SiO2 (amorphous, surface OH: 4.1 nm⁻²), band of the bend of OH bonded to Si (mixed with the Si-O stretch of OH bonded to Si; one mode per cell) at the reacting site after the step O-H* + SiHCl3 → O-SiHCl2* + HCl, 1.5 nm² per periodic cell
functional: r2SCAN+rVV10
remark: not checked against measurements; one small patch, and a learned potential made the glass; the product may have lower forms
infrared intensity per cell for polarization perpendicular to the surface: 85 km/mol

2×1-reconstructed (100) face of silicon with one hydrogen atom chemisorbed on every dimer atom, band of the rock of CH2 bonded to C and N (mixed with the rock of CH3 bonded to C; one mode per cell) at the reacting site after the step Si-H* + Hf(NEtMe)4 → Si-NEtMe* + HfH(NEtMe)3, 1.2 nm² per periodic cell
functional: DFT (PBEsol)
remark: not checked against measurements; the product may have lower forms
infrared intensity per cell for polarization perpendicular to the surface: 1.4 km/mol

(0001) face of beta-Si3N4 carrying 6.0 NH2 sites and 6.0 NH sites per nm², band of the antisymmetric Mo-F stretch of F bonded to Mo (mixed with the motion of the slab's own bonds; the higher in wavenumber of 2 such; 2 modes per cell) at the reacting site after the step N-MoF5* + NH3 → N-MoF4(NH2)* + HF (earlier: MoF6 binds at N-H and loses F as HF; one surface proton had also moved), 1.5 nm² per periodic cell
functional: DFT (PBEsol)
remark: not checked against measurements; the product may have lower forms; less sure, as it couples to atoms that were held
infrared intensity per cell for polarization perpendicular to the surface: 61 km/mol